Computed values

1. VWO4 (Pbcn): r2SCAN+U 3d-projected electron count per V site in the occupied bands 3.1, V 3d-band center vs. E<sub>F</sub> (occupied states) -2.97 eV, 5d-projected electron count per W site in the occupied bands 3.2, W 5d-band center vs. E<sub>F</sub> (occupied states) -5.55 eV, 2p-projected electron count per O site in the occupied bands 4.9, O 2p-band center vs. E<sub>F</sub> (occupied states) -5.21 eV
2. monoclinic BaZrMoN<sub>4</sub> (P2<sub>1</sub>/m): r²SCAN 2p-projected electron count per N site in the occupied bands 4.1, mean energy of the filled nitrogen 2p states measured from the valence band edge -2.25 eV
3. NiPt2Se6 (C2/m): r2SCAN+rVV10 3d-projected electron count per Ni site in the occupied bands 8.6, Ni 3d-band center vs. E<sub>F</sub> (occupied states) -3.07 eV, 5d-projected electron count per Pt site in the occupied bands 8.4, Pt 5d-band center vs. E<sub>F</sub> (occupied states) -4.41 eV, 4p-projected electron count per Se site in the occupied bands 4.3, Se 4p-band center vs. E<sub>F</sub> (occupied states) -3.69 eV
4. cubic Rb<sub>2</sub>HgNiF<sub>6</sub> (Fm-3m): r2SCAN+U 2p-projected electron count per F site in the occupied bands 5.8, mean energy of the filled fluorine 2p states measured from the valence band edge -3.04 eV
5. hexagonal NbCoIr (P6<sub>3</sub>/mmc): r²SCAN 4d-projected electron count per Nb site in the occupied bands 4.3, Nb 4d-band center vs. E<sub>F</sub> (occupied states) -3.54 eV, 3d-projected electron count per Co site in the occupied bands 7.8, Co 3d-band center vs. E<sub>F</sub> (occupied states) -2.49 eV, 5d-projected electron count per Ir site in the occupied bands 7.9, Ir 5d-band center vs. E<sub>F</sub> (occupied states) -3.87 eV
6. Hf2MoRu (P4/mmm): r²SCAN 5d-projected electron count per Hf site in the occupied bands 2.9, Hf 5d-band center vs. E<sub>F</sub> (occupied states) -2.10 eV, 4d-projected electron count per Mo site in the occupied bands 5.4, Mo 4d-band center vs. E<sub>F</sub> (occupied states) -1.55 eV, 4d-projected electron count per Ru site in the occupied bands 7.4, Ru 4d-band center vs. E<sub>F</sub> (occupied states) -2.38 eV
7. tetragonal CoNi<sub>6</sub>Zn (P4/mmm): r²SCAN 3d-projected electron count per Co site in the occupied bands 7.7, Co 3d-band center vs. E<sub>F</sub> (occupied states) -3.07 eV, 3d-projected electron count per Ni site in the occupied bands 8.8, Ni 3d-band center vs. E<sub>F</sub> (occupied states) -2.22 eV, 3d-projected electron count per Zn site in the occupied bands 10, Zn 3d-band center vs. E<sub>F</sub> (occupied states) -7.39 eV
8. orthorhombic BiSc<sub>2</sub>MoO<sub>8</sub> (Cmmm): r²SCAN 6s-projected electron count per Bi site in the occupied bands 1.4, Bi 6s-band center vs. E<sub>F</sub> (occupied states) -8.80 eV, 6p-projected electron count per Bi site in the occupied bands 1.1, Bi 6p-band center vs. E<sub>F</sub> (occupied states) -5.07 eV, 3d-projected electron count per Sc site in the occupied bands 1.1, Sc 3d-band center vs. E<sub>F</sub> (occupied states) -3.66 eV